Calculated properties

monoclinic HfO2 (P21/c, No. 14), Sc substituting for Hf next to an O vacancy, charge -1, on the O site with 4 Hf at 2.14 to 2.25 Å, atom: O with 2 Hf at 2.02 to 2.10 Å and 1 Sc at 2.06 Å, 2.1 Å from the defect | r²SCAN (remark: the vacancy's electrons may be shared out unevenly) | QTAIM atomic charge of O in the ground state -1.29 e | shift in the QTAIM atomic charge of O from its value in the defect-free crystal 0.00 e
α-cristobalite SiO2(101) slab with single (Q3) silanols at a coverage of 4.9 nm⁻², O atom (in C9H17N2O3Ti; bonded to 2 O) of the adsorbed product of the step O-Ti(C5H5)(NMe2)2* + O3 → O-Ti(NMe2)2(C5H5O3)* (earlier: TiCp(NMe2)3 binds at O-H and loses NMe2 as HNMe2), 0.61 nm⁻² coverage | r2SCAN on r2SCAN+rVV10 geometries (remark: the product may have lower forms; less sure, as electrons probably drifted into a level that the hole pulls down) | net Bader charge of the core-ionized oxygen atom, core-hole charge included 0.02 e | screening electrons gained by the adsorbate with the core hole (Bader count, which overstates charge transfer) 0.09
(0001) face of hexagonal-phase La2O3 after hydroxylation, with OH at an areal density of 10.0 nm⁻², O atom (in CHO2; bonded to C; accepting an H bond from O) of reacted HCOOH (split into CHO2 (on La) and H (on O)), 0.83 nm⁻² coverage | r2SCAN on r2SCAN+rVV10 geometries (remark: one of several forms of this termination; the surface is metastable, as it has a lower form; other products may be lower; a little less sure, as it converged slowly) | net Bader charge of the core-ionized oxygen atom, core-hole charge included -0.69 e | screening electrons gained by the adsorbate with the core hole (Bader count, which overstates charge transfer) 0.14
m-ZrO2, Al substituting for Zr next to Ca substituting for Zr, defect charge of -3 | r²SCAN | Bader partial charge q on one oxygen atom lying 0.9 Å from the defect center -1.44 e | Bader partial charge q on one oxygen atom lying 2.2 Å from the defect center -1.38 e | Bader partial charge q on one oxygen atom lying 2.4 Å from the defect center -1.40 e | Bader partial charge q on one oxygen atom lying 2.5 Å from the defect center -1.35 e | Bader partial charge q on one zirconium atom lying 2.8 Å from the defect center 2.63 e | Bader partial charge q on one zirconium atom lying 3.0 Å from the defect center 2.65 e
clean wurtzite ZnO(10-10), O atom (bonded to H and C, and to Zn of the surface; donating an H bond to O) of intact adsorbed EtOH, 0.75 nm⁻² coverage | r2SCAN on r2SCAN+rVV10 geometries | atoms-in-molecules (AIM) charge on O in the ground state -1.25 e | net Bader charge of the core-ionized oxygen atom, core-hole charge included -0.75 e | screening electrons gained by the adsorbate with the core hole (Bader count, which overstates charge transfer) 0.23